First-principles data

* Pd2Cu3Ga8 (space group Cmmm): PET-OMat-S (machine-learned potential) (remark: doubtful: it relaxed to a cell whose proportions differ from the given one's by over 8%) min. optical phonon freq. at Γ (imag. as negative) 35.96 cm-1
* AgCu5 (space group P4/mmm): PBEsol min. optical phonon freq. at Γ (imag. as negative) 81.07 cm-1
* ScHf2Si2 (space group P4/mbm): PBEsol min. optical phonon freq. at Γ (imag. as negative) 101.1 cm-1
* MoCoNi2 (space group I4/mmm): EAM (force field) min. optical phonon freq. at Γ (imag. as negative) 136.2 cm-1
* TaMoReSe6 (space group Cm): PET-OMAD-S+D3(BJ) (machine-learned potential) min. optical phonon freq. at Γ (imag. as negative) 80.18 cm-1
* Y5SnSe4 (space group I4/m): SevenNet-0 (machine-learned potential) min. optical phonon freq. at Γ (imag. as negative) 15.11 cm-1
* Ag2CdSiS3Te (space group Cm): PBEsol min. optical phonon freq. at Γ (imag. as negative) 35.42 cm-1
* Mg5Pt3 (space group I4/mcm): EAM (force field) (remark: doubtful: it relaxed to a cell whose proportions differ from the given one's by over 8%) min. optical phonon freq. at Γ (imag. as negative) -27.40 cm-1
* CaCoMnGe2 (space group I-4m2): PET-OMat-S (machine-learned potential) min. optical phonon freq. at Γ (imag. as negative) 107.5 cm-1
* Co2Pd3 (space group R-3m): MEAM (force field) min. optical phonon freq. at Γ (imag. as negative) 69.28 cm-1
* HfNb2VC4 (space group I4/mmm): PBEsol min. optical phonon freq. at Γ (imag. as negative) 158.6 cm-1
* La6RhCo2 (space group P-31m): PET-OMat-S (machine-learned potential) min. optical phonon freq. at Γ (imag. as negative) 43.59 cm-1
* TaRuO4 (space group I41md): MACE-MPA-0 (machine-learned potential) min. optical phonon freq. at Γ (imag. as negative) 110.9 cm-1
* Hf2Ti4In2C (space group I4/mmm): PBEsol min. optical phonon freq. at Γ (imag. as negative) -78.85 cm-1
* Zn3SSeTe (space group Imm2): Stillinger-Weber (force field) min. optical phonon freq. at Γ (imag. as negative) 88.57 cm-1
* SrNi2F6 (space group P-31m): PBEsol min. optical phonon freq. at Γ (imag. as negative) 102.9 cm-1